Simulation summary

formula & symmetry & system & theory & mean surface energy [J/m²] & mean tensile surface stress averaged over directions [N/m] \\
\hline
(001)-oriented La2IrIn8 surface & P4/mmm, #123 & outermost layer 2 In, subsurface LaIn and, on the other side, outermost layer LaIn, subsurface 2 In & r2SCAN & 0.78 & 1.3 \\
ZrCo3B2 & R-3m & (01-12) surface, ending in 2 Co over ZrCoB2 and, on the other side, ending in Zr over CoB2 & r2SCAN & 3.10 & 2.8 \\